Calculated properties

Crystal; Symmetry; Case; Theory; Remark; Result
bare W(110) surface; -; ordered monolayer of the carboxylic acid C12H22O2 (R-COOH → RCOO* + ½ H2, R = undec-10-enyl), 1-molecule cell, 3.54 molecules/nm²; BEEF-vdW on rev-vdW-DF2 geometries; "not checked against measurements; a carboxylate has bent over, and binds through its carbon too"; energy change per molecule on reaction of the gas with the uncoated surface (negative if energy is released) -2.36 eV
bare monoclinic ZrO2(-111); -; "surface Zr atom (bonded to 5 O, and to F of the adsorbate; 0.7 Å below the adsorbate-free surface's top heavy atom) beside the adsorbed product of the step WF5* → WF4* + F* (earlier: WF6 dissociates at its bond to F), coverage 0.75 per nm²"; PBEsol ΔSCF on r²SCAN+rVV10 geometries; "its lab check passed, but had no case like this; its calibration, in a metal, may not carry over; the product may have lower forms; less sure for a transition metal in a compound"; EB(Zr 3d5/2) (adsorbate-free surface E_vac = 0, calibrated to one experimental line) 186.42 eV
anatase TiO2; I41/amd; substitutional Al impurity at the Ti site, total spin moment of 1 μB in the 0 charge state and 0 μB in the -1 charge state; DD-r²SCAN; the same atoms are lower as another defect; "ΔQ (0/-1) 2.25 amu^½ Å; maximum atomic displacement between charge states 0 and -1 0.21 Å"
non-crystalline Si2N2O with functional groups at areal densities of 1.7 nm⁻² (NH2), 3.4 nm⁻² (OH) and 3.4 nm⁻² (NH); -; etch step (*N)(*O)2Si(NH2) + HF(g) + NH3(g) → (*O)2SiF(NH2) + *NH + NH3(g) (HF breaking the Si-N back bond, with NH3 as the proton's relay), cleavage of the 1.72 Å bond of the Si initially coordinated by O at 1.63 and 1.64 Å and N at 1.71 and 1.72 Å, cell area 1.18 nm²; RPBE//r²SCAN+rVV10; "not checked against measurements; one patch of a glass that a learned potential made; one site of one small amorphous model; the surface is metastable, as it has a lower form"; net energy change from separated reactants to separated products at the best site located -0.09 eV
aqueous acid–base equilibrium [TaO(C2HO4)(C2O4)(H2O)2] ⇌ H⁺ + [Ta(C2O4)2(OH)2(H2O)]⁻; -; ligand, in any protonation state: oxalate; r²SCAN-D4/SMD//B3LYP-D4 with no outer waters and a literature proton hydration energy; "the same calculation in ωB97M-V/SMD missed its lab check; the method's mean absolute error on like measurements is 4.0 log units"; pK_a at 25 °C -8.8
bixbyite In2O3; Ia-3; vacancy-assisted diffusion of substitutional Sc on In sites, path: the lowest for long-range travel, charge -3; DFT-r2SCAN; not checked against measurements; migration barrier 2.27 eV
reaction Ni(CO)4* → Ni(CO)3* + CO* on Ni/Si-terminated NiSi(111) precovered with 4.3 I per nm²; -; periodic surface cell of 1.16 square nanometres; rev-vdW-DF2; this method missed its lab check on clean surfaces' barriers; "activation energy (Ea) relative to the adsorbed reactant state 0.50 eV; TS energy vs. gas-phase reactant 0.13 eV"
α-cristobalite SiO2(101) with 4.9 single silanols per nm²; -; "band of the skeletal bend at N bonded to two C and Mo (mixed with the skeletal bend at Mo bonded to three N and O; torsion of CH3 bonded to N; one mode per cell) at the reacting site before the step O-Mo(NMe2)3* → O-MoH(NMe2)2* + MeN=CH2 (earlier: Mo(NMe2)4 binds at O-H and loses NMe2 as HNMe2), 1.6 nm² cell"; rev-vdW-DF2; "such values missed their lab check in r2SCAN+rVV10; less sure, as it couples to atoms that were held"; harmonic vibrational wavenumber ν̃ 294 cm⁻¹
amorphous InZnO_x (In/Zn = 5/1); -; "In atom (neighbours O at 2.01, 2.04, 2.09 and 2.19 Å; nearest metal In at 3.25 Å; 2.42 Å from the defect) at an O vacancy (charge +2; the missing O was bonded to 3 In; nearest metals In at 2.3 Å, In at 2.4 Å, In at 2.4 Å, In at 3.2 Å and In at 3.5 Å)"; DFT-r2SCAN; "not checked against measurements; a learned potential made the glass; without the cell's charged background, about 0.2 eV higher per unit of positive charge; with the core hole its sign may differ"; "initial-state indium 1s core-electron binding energy minus its mean value in the film without defects 0.64 eV; In 1s binding energy shift without final-state effects, relative to the same atom in the absence of the defect 0.74 eV"
zinc blende ZnO with Li on 25% of the cation sites and Al on 25% of the cation sites; -; stress-free, one quasi-random Zn24Li12Al12O48 cell; DFT-PBEsol; not checked against measurements; energy relative to the wurtzite-type (B4) structure 8.3 meV per formula unit
bare Pd(111); -; ordered monolayer of the amine C18H39N (R-NH2 → RNH2*, R = octadecyl); optB88-vdW on rev-vdW-DF2 geometries; "not checked against measurements; r2SCAN+rVV10's magnetism here may be an artefact; a small difference, which magnifies errors"; "energy change per molecule added on taking the packing density from 3.81 to 4.36 per nm² (negative if energy is released) -2.2 eV; energy change per molecule added on taking the packing density from 4.36 to 5.09 per nm² (negative if energy is released) -1.6 eV"
diamond cubic Si; Fd-3m; As-N pair (As_Si–N_i), total spin moment of 0 μB in the +2 charge state and 1 μB in the +1 charge state; DFT-r2SCAN; "one charge is never the lowest (negative U); the pair isn't bound at some charges; one charge would lose its carrier to a band; such energies were too low in their lab check"; "photon energy of vertical emission on electron capture at charge +2, if radiative 0.71 eV; vertical optical transition energy for hole ionization at q = +2 0.06 eV"
amorphous InGaO_x (In/Ga = 1/2); -; "In atom (bonded to 5 O; 3.05 Å from the defect) at interstitial H (charge +1; as a hydroxyl; nearest metals Ga at 2.3 Å, Ga at 2.4 Å, In at 2.5 Å, Ga at 3.0 Å and In at 3.0 Å)"; LAK on r²SCAN geometries; "such values missed their lab check, which had only other elements; a learned potential made the glass"; ¹¹⁵In nuclear quadrupole coupling constant (C_Q) 293 MHz
gas-phase protolysis Ni(dmap)2 + N2H4 → Ni(NH2NH)(dmap) + Hdmap; -; Hdmap: 1-dimethylamino-2-propanol, dmap: 1-dimethylamino-2-propoxide; PW6B95-D3(BJ)//ωB97X-D3(BJ); "the same calculation in ωB97M-V missed its lab check on activation energies; the saddle lies below the separated products; spin-contaminated; part of the path wasn't followed, so the barrier may be higher"; H(TS) − H(separated reactants) at 298 K on the singlet (S = 0) surface 62.2 kJ/mol
BN; F-43m; O on N's site next to Si on B's site, charge +1, spin 1/2, about Cs symmetry, nucleus: N with 4 B at 1.51 to 1.57 Å, 1.51 Å from the atom with the most spin, mean of 2 alike; r²SCAN on HSE06 geometries; "this charge is never the stable one; in a test radical the isotropic part was over 25% off the all-electron value"; "a_iso(¹⁴N) 7.39 MHz; ¹⁴N anisotropic hyperfine constant b (A∥ = a + 2b) 1.81 MHz"
gaseous Zn(Me-amd); -; name: (N,N'-dimethylacetamidinato)zinc; CCSD(T)//ωB97X-D3(BJ); not checked against measurements; "vertical IP 6.78 eV; adiabatic ionisation potential (AIP) 6.51 eV; electron affinity at the fixed neutral geometry 0.64 eV; electron affinity (adiabatic, anion rearranged) 1.31 eV; E(neutral) − E(anion) at the rearranged anion geometry 2.50 eV"
[Sn(H3SiO4)2(OH)2(H2O)2] in water; -; "octahedral, singlet, ligand bound by 2 O, protonated at O ×6; ligand, in any protonation state: silicate"; B3LYP-D4/C-PCM with no outer waters; -; "r(O–H) for the most positive H 0.973 Å; ZPE 453.6 kJ/mol; coordination number of Sn 6"
amorphous InZnO_x (In/Zn = 1/1); -; "Zn atom (bonded to 4 O; 3.94 Å from the defect) at an O vacancy (charge +2; the missing O was bonded to 1 In and 3 Zn; nearest metals In at 1.9 Å, Zn at 2.2 Å, Zn at 2.6 Å, Zn at 3.0 Å and Zn at 3.3 Å)"; DFT-r2SCAN; "such values missed their lab check; a learned potential made the glass; includes a lasting rearrangement of the glass; the sign means little, as η is near 1"; "⁶⁷Zn quadrupole coupling C_Q (eQV_zz/h) 17.7 MHz; ηQ 0.96"
amorphous Al2O3 on amorphous InGaZn4O7; -; "O atom (bonded to 1 Zn at 2.04 Å and 2 In at 2.11 to 2.16 Å; 2.8 Å from the defect's centre; 2.6 Å into the amorphous InGaZn4O7 from the interface) at interstitial O (charge -2; 2.2 Å into the amorphous InGaZn4O7 from the interface) in a stack"; HSE06 ΔSCF; "atoms' shifts narrowly missed their lab check; one small model of the interface; includes a wider rearrangement of the stack"; ΔEB(O 1s) referenced to the average line position inside the a-InGaZn4O7 layer without the defect -1.11 eV
gas-phase dissociative electron attachment e⁻ + Ga(SMe)3 → Ga(SMe)2 + SMe⁻; -; -; CCSD(T)//ωB97X-D3(BJ); not checked against measurements; 0 K thermochemical threshold energy 1.61 eV
amorphous In-Ga-Zn oxide (In:Ga:Zn = 5:1:6); -; "Zn atom (bonded to 4 O; 2.47 Å from the defect) at interstitial H (charge +1; as a hydroxyl; nearest metals Zn at 2.5 Å, Zn at 2.5 Å, Zn at 2.5 Å, Zn at 2.6 Å and Zn at 2.8 Å)"; DFT-r2SCAN; "not checked against measurements; a learned potential made the glass; includes a lasting rearrangement of the glass; without the cell's charged background, about 0.2 eV higher per unit of positive charge; with the core hole its sign may differ"; "initial-state zinc 1s core-electron binding energy minus its mean value in the film without defects 0.05 eV; Zn 1s binding energy shift without final-state effects, relative to the same atom in the absence of the defect 0.13 eV"
aqueous conversion of [NbO(H3SiO4)2(OH)(H2O)2] (distorted octahedral, singlet, ligand bound by 2 O, protonated at O ×6) to [NbO(H3SiO4)2(OH)(H2O)] (square pyramidal, singlet, ligand bound by 2 O, protonated at O ×6); -; "balanced by liquid water; ligand, in any protonation state: silicate"; LC-ωPBE-D3(BJ)/SMD//B3LYP-D4 with no outer waters; not checked against measurements; ΔG⦵ at 25 °C 3.3 kJ/mol
Al1 Ga1 Sb2; P-4m2; substitutional Sc impurity at the Ga site, alloy with ordered site occupancies; r²SCAN+rVV10 with HSE06 band edges; -; only stable charge state 0.00 e
Ge-I; -; Ga-F pair (Ga_Ge–F_i), ground-state configuration in each charge state; DD-r²SCAN; -; "minimum principal component of the elastic dipole tensor for q = 0 (positive = expansive) 4.6 eV; middle principal value of the elastic dipole tensor Pij at q = 0 (positive = expands the crystal) 4.9 eV; largest principal value of the elastic dipole tensor in charge state 0 (positive for lattice expansion) 13.9 eV"
amorphous InGaO_x (In/Ga = 1/5); -; "O atom (bonded to 3 Ga; 3.22 Å from the defect) at an O vacancy holding two H (charge 0; as two H on metals; the missing O was bonded to 3 Ga; nearest metals Ga at 1.9 Å, Ga at 2.0 Å, Ga at 2.1 Å, Ga at 3.7 Å and Ga at 3.9 Å)"; LAK on r²SCAN geometries; "such values missed their lab check; a learned potential made the glass"; ¹⁷O quadrupolar coupling constant C_Q 6.46 MHz
NbF5 + HBr → NbBrF4 + HF (gas-phase protonolysis); -; -; ωB97X-D3(BJ); -; "ΔS_rxn at 298 K and 1 bar 5.3 J/(mol K); ΔZPE of reaction 4.8 kJ/mol"
amorphous SiOCN with 11% H (modelled as Si40O40N18C10H14); -; reaction Si-O + HBr → Si-Br + H-O of one molecule with one Si-O bond, at one 1.64 Å bond picked as typical, with the attacked Si bonded to 2 O and 2 C, and the leaving O to 2 Si at an angle of 120° to the bond; r²SCAN+rVV10; "the glass is a bond-switching model; rough, as the saddle's unstable mode wasn't resolved; a higher saddle may lie on the way"; ZPE correction to the barrier measured from the separated reactants (free gas and empty glass) 0.14 eV
Nb4N3; I4/mmm; In migration by the vacancy mechanism, on Nb's site, paired with a vacancy of Nb; PBEsol on r²SCAN geometries; the same calculation in r2SCAN missed its lab check; activation energy for diffusion with a frozen-in vacancy concentration 3.21 eV
HfO2 (amorphous, 6.7 surface OH per nm²); -; "C atom (in C7H12HfNO; bonded to H, 2 C and Hf; one of 5 alike) of the adsorbed product of the step O-Hf(C5H5)(NMe2)2* + H2O → O-Hf(C5H5)(NMe2)(OH)* + HNMe2 (earlier: HfCp(NMe2)3 binds at O-H and loses NMe2 as HNMe2), at a coverage of 0.84/nm²"; r²SCAN on r²SCAN+rVV10 geometries; "one small patch, and a learned potential made the glass; the product may have lower forms"; "ground-state QTAIM charge of C -0.07 e; Bader charge of C with the core hole (hole charge included) -1.29 e; adsorbate Bader electron gain in the core-hole state (overstates charge transfer) 0.14; range of initial-state C 1s core-level shifts among like atoms (max − min) 0.09 eV"
amorphous GaZnO_x (Ga/Zn = 2/1); -; O atom (neighbours Ga at 1.82 Å (which has 4 O), Zn at 1.88 Å (4 O), Zn at 1.97 Å (4 O)), melt-quench model no. 1, without defects, 1 eV smearing, energy calibration from the experimental ZnO peak position; r²SCAN with half a core hole; "not checked against measurements; a learned potential made the glass"; "maximum cross-section σ_max of the 1st of 3 O K-edge absorption peaks 1.00 Mb; oxygen K-edge photoabsorption cross section at peak 2 of 3 0.87 Mb; σ_peak (O K-edge XAS, peak 3 of 3) 0.62 Mb"
Ni2Al3; P-3m1; Rh migration by the vacancy mechanism, on Al's site, paired with a vacancy of Al; RPBE on r²SCAN geometries; "not checked against measurements; activation energies built on it missed their lab check"; "activation energy for migration within the (001) plane 1.28 eV; upper bound on the barrier to 3D long-range migration, Em 1.43 eV; peak energy of the highest impurity–vacancy exchange step, measured from the most strongly bound impurity–vacancy pair 1.28 eV"
Rh(CH2CHCH2)(CO)2 adsorbed on Si-terminated RhSi(011) (MnP type, axes b < a < c) carrying 12.6 preadsorbed H per nm²; -; periodic surface cell of 1.58 square nanometres; RPBE//rev-vdW-DF2; "the same calculation in rev-vdW-DF2 missed its lab check on clean surfaces; the layer rearranges into a higher form than its reference, and a lower one may exist"; "adsorption energy ΔE_ads (exothermic negative) 0.43 eV; change in adsorption energy relative to the clean surface (positive = weaker binding) 1.46 eV"